First-principles data

| Compound | System | Functional | Remark | ΔE<sub>diss</sub>(0 K) [eV] |
|---|---|---|---|---|
| gas-phase dissociation Cr(CO)4(NCMe)⁺ → Cr(CO)4⁺ + MeCN | NCMe: acetonitrile | ωB97M-V//ωB97X-D3(BJ) | not checked against measurements; far from the other functionals; the double hybrid and the other functionals disagree; a ground state's spin is unsure | 1.35 |
| Cr(C<sub>6</sub>H<sub>6</sub>)(CO)<sub>2</sub> + CO⁺ product channel in the gas-phase dissociation of Cr(C<sub>6</sub>H<sub>6</sub>)(CO)<sub>3</sub>⁺ | - | ωB97M-V//ωB97X-D3(BJ) | not checked against measurements; the double hybrid and the other functionals disagree; far from the other functionals; a ground state's spin is unsure | 9.27 |
| the gas-phase dissociation Ti(MeCp)H3⁺ (rearranged) → Ti(MeCp)H2⁺ (rearranged) + H | - | ωB97M-V//ωB97X-D3(BJ) | not checked against measurements; unsure, as CCSD(T) disagrees | 1.03 |
| gas-phase dissociation Y(NH2)(NEtMe)2⁺ (rearranged) → Y(NEtMe)2⁺ (rearranged) + NH2 | - | ωB97M-V//ωB97X-D3(BJ) | not checked against measurements | 2.28 |
| the gas-phase dissociation ScH(OiPr)2⁻ → ScH(OiPr)⁻ + OiPr | - | ωB97M-V//ωB97X-D3(BJ) | not checked against measurements | 4.80 |
| gas-phase dissociation Ge(hmds)(OH)⁻ → Ge(hmds)⁻ + OH | hmds: bis(trimethylsilyl)amido | ωB97M-V//ωB97X-D3(BJ) | not checked against measurements | 4.03 |
| gas-phase dissociation MnCp(CO)2(NCMe)⁻ (in loosely held pieces) → Mn(CO)2(NCMe)⁻ + Cp | NCMe: acetonitrile | ωB97M-V//ωB97X-D3(BJ) | not checked against measurements; the double hybrid and the other functionals disagree; the ion may have a lower form; a ground state's spin is unsure; spin-contaminated | 3.14 |
| gas-phase dissociation MnCp(CO)2(N2)⁻ (in loosely held pieces) → Mn(CO)2(N2)⁻ + Cp | - | ωB97M-V//ωB97X-D3(BJ) | not checked against measurements; the double hybrid and the other functionals disagree; a ground state's spin is unsure; spin-contaminated | 3.85 |
| the gas-phase dissociation NbCl5(NCMe)⁻ (in loosely held pieces) → NbCl5⁻ + MeCN | NCMe: acetonitrile | ωB97M-V//ωB97X-D3(BJ) | not checked against measurements; the ion may have a lower form | 0.43 |
| gas-phase dissociation RhCp(vtms)⁺ → Rh(vtms)⁺ (rearranged) + Cp | vtms: vinyltrimethylsilane | ωB97M-V//ωB97X-D3(BJ) | not checked against measurements | 3.63 |
| gas-phase dissociation NiF(iPr-amd)⁻ → NiF⁻ + iPr-amd | iPr-amd: N,N'-diisopropylacetamidinato | ωB97M-V//ωB97X-D3(BJ) | not checked against measurements; a ground state's spin is unsure; an electronic state is unsure | 3.55 |
| the gas-phase dissociation YCl2(NHtBu)⁺ (rearranged) → YCl2⁺ + NHtBu | - | ωB97M-V//ωB97X-D3(BJ) | not checked against measurements | 2.69 |
| gas-phase dissociation Zr(NMe2)3(SMe)⁻ → Zr(NMe2)2(SMe)⁻ + NMe2 | - | ωB97M-V//ωB97X-D3(BJ) | not checked against measurements; a ground state's spin is unsure | 3.63 |
| gas-phase dissociation IrCp(CO)(NCMe)⁺ (rearranged) → Ir(CO)(NCMe)⁺ + Cp | NCMe: acetonitrile | ωB97M-V//ωB97X-D3(BJ) | not checked against measurements | 4.20 |
| gas-phase dissociation VPhCl3⁻ → VPhCl2 + Cl⁻ | - | ωB97M-V//ωB97X-D3(BJ) | not checked against measurements | 3.32 |
| gas-phase dissociation MgCp(tBu)⁺ → Mg(tBu) + Cp⁺ | - | ωB97M-V//ωB97X-D3(BJ) | not checked against measurements | 4.90 |
| gas-phase dissociation SbCl3(py)⁺ → SbCl2(py)⁺ + Cl | py: pyridine | ωB97M-V//ωB97X-D3(BJ) | not checked against measurements | 0.77 |
| gas-phase dissociation SbMe2(OiPr)⁻ → SbMe2 + OiPr⁻ | - | ωB97M-V//ωB97X-D3(BJ) | not checked against measurements; the ion is at best metastable | 1.05 |
| Fe(CO)<sub>3</sub>(N<sub>2</sub>)⁺ formation via neutral loss of CO from Fe(CO)<sub>4</sub>(N<sub>2</sub>)⁺ in the gas phase | - | ωB97M-V//ωB97X-D3(BJ) | not checked against measurements; far from the other functionals; the double hybrid and the other functionals disagree; a ground state's spin is unsure | 0.69 |
| gas-phase dissociation InMe2(NMe2)⁺ → InMe2 + NMe2⁺ (rearranged) | - | ωB97M-V//ωB97X-D3(BJ) | not checked against measurements | 1.50 |
| gas-phase dissociation MnCp(CO)2(PH3)⁺ → Mn(CO)2(PH3)⁺ + Cp | - | ωB97M-V//ωB97X-D3(BJ) | not checked against measurements; the double hybrid and the other functionals disagree | 3.35 |
| gas-phase dissociation MnCp(C2Me2)(CO)⁻ → MnCp(CO)⁻ + MeC≡CMe | C2Me2: 2-butyne | ωB97M-V//ωB97X-D3(BJ) | not checked against measurements; a ground state's spin is unsure; spin-contaminated | 1.11 |
| the gas-phase dissociation P(SMe)3⁺ → P(SMe)2⁺ + SMe | - | ωB97M-V//ωB97X-D3(BJ) | not checked against measurements | 1.50 |
| the gas-phase dissociation V(NCO)4⁺ → V(NCO)3 + NCO⁺ | - | ωB97M-V//ωB97X-D3(BJ) | not checked against measurements; a structure keeps a stray imaginary mode | 5.97 |